Simulation summary

Calculations on Ta substituting for Nb (site 3 of 3) in a sheet of Nb3ReSe8 (1 in 9) with r²SCAN (remark: doubtful: the cell isn't fully relaxed) yield a density of states within about 0.4 eV of the Fermi level of 0.225 states/eV per atom, a spin polarisation near the Fermi level of -19.28 %, a net spin moment of the cell of 5.913 μB and a largest spin moment on one atom of 0.671 μB. With PET-MAD-S 1.6 (machine-learned potential), we obtain for neutral V$_\text{P}$ (next to 4 In) in ordered In$_{0.8}$Ga$_{0.2}$P$_{0.4}$Sb$_{0.6}$ in P1, triclinic (30-atom supercell, referenced to the pure elements) a defect formation energy of 2.39 eV. With LDA, we obtain for a (110) film of AlMn$_2$Mo (around 8 Å in thickness) a density of states within about 0.2 eV of the Fermi level of 0.890 states/eV per atom, a spin polarisation near the Fermi level of -33.45 % and a largest spin moment on one atom of 1.704 μB. Calculations on the (001) surface of NbTiSb in P4/nmm, tetragonal (d$_{slab}$ = 17.6 Å) with vdW-DF3-opt2 yield a theoretical band gap of 0.00 eV. With MACE-MPA-0 (machine-learned potential), we obtain for ordered SrAl$_{0.5}$In$_{0.5}$Bi$_2$ in Pmma, orthorhombic an energy of formation of -0.37 eV per atom. With GW (G0W0@PBEsol), we obtain for WMoAs2Br2 in P3m1 a theoretical widest gap near the Fermi level of 0.832 eV and a theoretical gap between filled and empty levels of 0.832 eV. Calculations on neutral V$_\text{Ca}$ (5-fold site) in PdCa$_3$Ba in I4mm, tetragonal (25-atom supercell, referenced to the pure elements) with HSE (remark: doubtful: it includes the strain energy of another functional's geometry) yield a defect formation energy of 0.83 eV. With HSE, we obtain for the (11$\bar{2}$0) surface of MoVN$_2$ in P$\bar{6}$m2, hexagonal (d$_{slab}$ = 7.0 Å) a work function of 4.66 eV.